Computed values

spinel CdIn2O4 (space group Fd-3m)
functional: optB88-vdW
formation energy: -1.63 eV per atom